Computed values

ordered Ga₀.₁₂₅Al₀.₈₇₅N (Cm), vanadium incorporated on the gallium sublattice, an ordered alloy, in the growth that favours it most, with chemical potentials relative to the elements of -1.68 eV for V and -0.27 eV for Ga / r2SCAN with HSE06 band edges (remark: not checked against measurements) / formation energy with Fermi level at valence band top (charge +2) -2.73 eV / formation energy with Fermi level at valence band top (charge +1) -1.03 eV / formation energy with Fermi level at valence band top (charge 0) 1.53 eV / formation energy with Fermi level at valence band top (charge -1) 6.29 eV / formation energy with Fermi level at valence band top (charge -2) 11.89 eV / formation energy with Fermi level in mid gap 1.53 eV
hydroxylated m-HfO₂(-111) surface with terminal OH, bridging OH and H₂O coverages of 2.3, 2.3 and 2.3 nm⁻², surface O atom (bonded to H and Hf, and to Hf of the adsorbate; accepting an H bond from O; 0.3 Å below the adsorbate-free surface's top heavy atom) beside intact adsorbed Hf(NEtMe)4, coverage 0.76 per nm² / r2SCAN+rVV10 (remark: at best metastable, as a reacted form is lower; a bond of the surface opens) / bond length O-H 0.97 Å / bond length O-Hf 2.18 Å / bond length O-Hf (to the adsorbate) 2.37 Å / hydrogen-bond length from H to its acceptor (accepted from O) 1.66 Å
amorphous gallium-zinc oxide (2:1 Ga:Zn), metal atom (of those within 4 Å) whose 1s level changes most at interstitial H (charge +1) / r2SCAN ΔSCF (remark: not checked against measurements; a learned potential made the glass; without the cell's charged background, about 0.2 eV higher per unit of positive charge; some sites include a lasting rearrangement of the glass) / core-level Zn 2p binding-energy shift (relative to its element's mean in the defect-free film, lowest of 13 sites where that is Zn) -0.29 eV / core-level Zn 2p binding-energy shift (relative to its element's mean in the defect-free film, highest of 13 sites where that is Zn) 0.78 eV
reaction ScCp3* → ScCp2* + (Cp)* on Al/Sc-terminated Al3Sc(111) precovered with 6.9 H per nm², 2.03 nm² cell / RPBE//rev-vdW-DF2 (remark: the surface itself rearranges; the search may have missed a lower arrangement of the layer; only an estimate, as no saddle converged) / activation barrier from the adsorbed reactant 0.66 eV
gaseous SiCl(SH), name: chloro(sulfanyl)silicon / G0W0@ωB97X-D3(BJ)//ωB97X-D3(BJ) / binding energy of occupied level 1 (counted from the highest, with levels of like energy grouped) 9.6 eV / binding energy of occupied level 2 (counted from the highest, with levels of like energy grouped) 10.7 eV / binding energy of occupied level 3 (counted from the highest, with levels of like energy grouped) 12.2 eV / binding energy of occupied level 4 (counted from the highest, with levels of like energy grouped) 12.6 eV / binding energy of occupied level 5 (counted from the highest, with levels of like energy grouped) 13.0 eV / binding energy of occupied level 6 (counted from the highest, with levels of like energy grouped) 14.4 eV
gaseous SiClI2, name: chlorodiiodosilyl radical / G0W0@ωB97X-D3(BJ)//ωB97X-D3(BJ) (remark: not checked against measurements) / binding energy of occupied level 7 (counted from the highest, with levels of like energy grouped) 11.5 eV / binding energy of occupied level 8 (counted from the highest, with levels of like energy grouped) 11.7 eV / binding energy of occupied level 9 (counted from the highest, with levels of like energy grouped) 12.7 eV / binding energy of occupied level 10 (counted from the highest, with levels of like energy grouped) 13.2 eV / binding energy of occupied level 11 (counted from the highest, with levels of like energy grouped) 13.4 eV / binding energy of occupied level 12 (counted from the highest, with levels of like energy grouped) 13.8 eV
β-PbF₂(111) slab, reaction Pb* + 2 F* + 2 PMe3(g) → Pb vacancy + PbF2(PMe3)2(g) at a top Pb atom (originally bonded to 7 F), 1.35 nm² cell / r2SCAN+rVV10 (remark: not checked against measurements; the vacancy's form may be peculiar to r2SCAN+rVV10) / overall reaction energy per atom removed 1.19 eV
ligand redistribution WOCl₄(g) + GeH₄(g) → WH(O)Cl₃(g) + GeH₃Cl(g) / r2SCAN-D4//ωB97X-D3(BJ) (remark: not checked against measurements) / reaction enthalpy at 298 K 22.1 kJ/mol
bare (110)-oriented tantalum surface, surface Ta atom (bonded to H and 10 Ta; level with the adsorbate-free surface's top heavy atom; one of 2 alike) beside reacted HBr (split into Br (on Ta) and H (on Ta)), coverage 0.81 per nm² / RPBE ΔSCF on r2SCAN+rVV10 geometries (remark: other products may be lower) / core-level Ta 4f7/2 binding energy (from the Fermi level, calibrated to one measured line) 21.90 eV / core-level Ta 4f7/2 binding-energy shift (relative to the substrate's own line) 0.33 eV
Y-doped rock-salt MgO with 2 Mg vacancies (4 Y for Mg in 16 formula units), lowest arrangement found, stress-free, space group C2, pseudocubic axes a ≤ b ≤ c / PBEsol on r2SCAN+rVV10 geometries (remark: this method missed its lab check) / optical permittivity along a 3.60 / optical permittivity along b 3.63 / optical permittivity along c 3.63
O-site C with added H close to the a-SiO₂/a-InGaZnO₄ interface, 1.7 Å into the amorphous InGaZnO4 from interface 1 / TASK (remark: one site in one model; a metastable level in HSE06; the passivant doesn't stay bonded at the defect; its depth differs with its charge; the same calculation in HSE06 missed its lab check) / transition level above valence band of amorphous InGaZnO4 (0/-1) 1.06 eV
inward diffusion of O at the Al/Ni-terminated NiAl(110) surface, the most weakly bound atom of an adsorbed layer of 5.7 O atoms/nm² (4 per cell), with the others left on the surface, from its most stable site on the surface to that up to 2.15 Å deep / r2SCAN+rVV10 + harmonic transition-state theory on rescaled rev-vdW-DF2 geometries and vibrations (remark: not checked against measurements; metastable, as a structure with another adatom moved lies lower; the saddle leads to a state with another adatom moved) / log10 of the rate constant in s⁻¹ (200 °C) -7.7 / log10 of the rate constant in s⁻¹ (300 °C) -4.1 / log10 of the rate constant in s⁻¹ (400 °C) -1.6
amorphous 1:2:1 indium-gallium-zinc oxide, Ga atom (bonded to 5 O; 2.92 Å from the defect) at interstitial H (charge +1; as a hydroxyl; nearest metals Ga at 2.3 Å, In at 2.6 Å, Ga at 2.8 Å, Ga at 2.8 Å and Ga at 2.9 Å) / DFT-r2SCAN (remark: such values missed their lab check; a learned potential made the glass) / quadrupole coupling C_Q of ⁷¹Ga -15.4 MHz / field-gradient asymmetry η 0.39
gas-phase TS for protolytic formation of SiCl₃CH₃ from SiCl₂(CH₃)₂ and HCl with release of CH₄, singlet path / ωB97X-D3(BJ) / H-C distance (forming bond) 1.24 Å / H-C Mayer bond order (forming bond) 0.50
zinc-blende indium antimonide, strontium incorporated on the indium sublattice (SrIn) / r2SCAN+rVV10 / Bader charge of the Sr atom (defect charge +1) 1.42 e / Bader charge of the Sr atom (defect charge -1) 1.36 e
In₂O₃ (amorphous), O atom (bonded to 3 In; 2.82 Å from the defect) at an O vacancy (charge 0; the missing O was bonded to 4 In; nearest metals In at 1.9 Å, In at 2.0 Å, In at 2.4 Å, In at 2.5 Å and In at 3.6 Å) / HSE06 on r2SCAN geometries (remark: such values missed their lab check; a learned potential made the glass; it may ionize in a larger cell) / quadrupole coupling C_Q of ¹⁷O 5.13 MHz
HNMe2 adsorbed on GaAs(100)-(2×2), ending in As-S pairs, coverage 0.78 per nm², intact / rev-vdW-DF2//r2SCAN+rVV10 (remark: not checked against measurements) / adsorption energy (negative if bound) -0.93 eV
wurtzite aluminum nitride, lithium incorporated on the aluminum sublattice adjacent to carbon incorporated on the nitrogen sublattice (LiAl–CN), charge -1, atom: Li with 3 N at 1.94 to 1.95 Å and 1 C at 2.49 Å, part of the defect / HSE06 ΔSCF on r2SCAN geometries (remark: such values missed their lab check, which had only other elements) / core-level Li 1s binding-energy shift (relative to Li on Al's site at charge -2) 1.03 eV
amorphous In-Ga-Zn oxide (In:Ga:Zn = 5:1:6), O atom (bonded to 1 In and 3 Zn; 3.11 Å from the defect) at interstitial H (charge -1; as H on metal; nearest metals Zn at 1.6 Å, Zn at 1.7 Å, In at 3.1 Å, In at 3.4 Å and Zn at 3.4 Å) / LAK on r2SCAN geometries (remark: such values missed their lab check; a learned potential made the glass; usually not the lowest form at this charge; includes a lasting rearrangement of the glass) / quadrupole coupling C_Q of ¹⁷O -1.00 MHz
gas-phase dissociative ionization e⁻ + VCl3(NHMe) → VCl2(NHMe)⁺ + Cl + 2 e⁻ / CCSD(T)//ωB97X-D3(BJ) (remark: not checked against measurements; some of this molecule's thresholds have a large triples correction; spin-contaminated) / thermochemical threshold energy at 0 K 11.73 eV
hexagonal lanthanum oxide (P-3m1), zirconium incorporated on the lanthanum sublattice adjacent to silicon incorporated on the lanthanum sublattice (ZrLa–SiLa), charge +1, spin 1/2, about Cs symmetry, nucleus: O with 1 Si at 1.65 Å, 1 Zr at 2.45 Å and 2 La at 2.62 Å, 2.45 Å from the atom with the most spin / DD-PBE0 on HSE06 geometries (remark: this charge is never the stable one) / isotropic ¹⁷O hyperfine coupling a -17.1 MHz / axial ¹⁷O hyperfine coupling b (A∥ = a + 2b) -1.10 MHz / quadrupole coupling eQVzz/h of ¹⁷O -3.01 MHz / net spin on the atom (in its Voronoi cell) 0.043 electrons
Ru(0001) surface with a 1/4 ML p(2×2) oxygen adlayer in hcp hollow sites, C atom (in C13H17HfO; bonded to 3 C and Hf; one of 2 alike) of reacted Hf(MeCp)2Me(OMe) (split into C13H17HfO (on O) and CH3 (on Ru)), coverage 0.57 per nm² / PBEsol ΔSCF on r2SCAN+rVV10 geometries (remark: its lab check passed, but had no case like this; other products may be lower) / core-level C 1s binding energy (from the Fermi level, calibrated to one measured line) 284.77 eV
polar orthorhombic (Pca21) Hf0.5Zr0.5O2 with La on 6.25% of the cation sites and W on 3.12% of the cation sites, stress-free, one quasi-random Zr15Hf14La2WO64 cell / DFT (LDA) (remark: not checked against measurements) / lattice constant a 5.223 Å / lattice constant b 5.039 Å / lattice constant c 5.053 Å
aqueous conversion of [WOCl2(OH)2(H2O)]⁻ (distorted octahedral, doublet) to [WOCl2(OH)2]⁻ (trigonal bipyramidal, doublet), balanced by liquid water / LC-ωPBE-D3(BJ)/SMD//B3LYP-D4 with no outer waters (remark: not checked against measurements) / standard Gibbs energy change at 25 °C 1.6 kJ/mol
Cu (Fm-3m), Co-H pair (Co on Cu's site and interstitial H), 108-site supercell / RPBE on rescaled r2SCAN geometries (remark: not checked against measurements; only an order of magnitude, with no vibrational entropy) / log10 of the equilibrium pairing constant (the pairs' concentration over the product of the lone atoms', all per host atom, in dilute solution at 100 °C) 3.2 / log10 of the equilibrium pairing constant (the pairs' concentration over the product of the lone atoms', all per host atom, in dilute solution at 400 °C) 2.3
rhodium (Rh) (Fm-3m), vacancy-mediated titanium diffusion, on Rh's site, paired with a vacancy of Rh / DFT-r2SCAN / relaxation volume (at the transition state) -0.8 Å³ / shortest Ti-Rh distance (at the transition state) 2.60 Å
unfunctionalized (10-10) face of ZnO in the wurtzite structure, Cl atom (in ClMoO2; bonded to Mo, and to Zn of the surface) of reacted MoO2Cl2 (split into ClMoO2 (on O and Zn) and Cl (on Zn)), coverage 0.75 per nm² / r2SCAN+rVV10 (remark: other products may be lower) / bond length Cl-Mo 2.65 Å / bond length Cl-Zn (to the surface) 2.21 Å / height above the adsorbate-free surface's top heavy atom 2.1 Å
isolated copper adatom on the (111) surface of nickel subjected to 1.5% tensile biaxial strain / RPBE (remark: the same calculation in r2SCAN+rVV10 missed its lab check on metal adatoms) / adsorption energy from the free atom (negative if bound) -2.537 eV
SiI2N(C(CH3)(NCH(CH3)2))(CH(CH3)2) adsorbed on Ni/Si-terminated NiSi(010) (axes b < a < c) / rev-vdW-DF2 (remark: some starts fell apart, so it may be short-lived) / net Bader charge on the adsorbate -1.48 e / work function change on adsorption (one adsorbate per 1.73 nm²) -0.66 eV / highest harmonic wavenumber of the adsorbate 3041 cm-1
zb-GaN:Be,Hf with Be on 12.5% and Hf on 12.5% of cation sites, stress-free, one quasi-random Ga36Be6Hf6N48 cell / DFT-PBEsol (remark: the same calculation in HSE06 missed its lab check) / calculated band gap (counting any defect levels) 2.03 eV
the aqueous cleavage of the W-O bond of WO2(OH)-OWO2OH (a cluster model of WO3) by HF, 1 further explicit water, etchant at 1 mol/L, a path on which the metal first binds the new group / ωB97M-V/SMD//B3LYP-D4 (remark: this method missed its lab check; the vibrations don't confirm a saddle; includes the metal's uptake of water; the metal may hold too few waters; forms with a further bridge, which can be much lower, were left out) / Gibbs energy of the second transition state relative to the separated reactants (W-O breaks, 25 °C) 12.1 kJ/mol
antipolar Pbca phase of Hf₀.₇₅Zr₀.₂₅O₂ with 6.25% Si substitution on the cation sublattice, stress-free, one quasi-random Hf23Zr7Si2O64 cell / r2SCAN+rVV10 / volume per cation site 32.67 Å³